Computed values

At the PBE level, Ca2TiSiO6 (space group Fm-3m, #225) shows a harmonic mean of the directional hole effective masses of 1.041 m₀.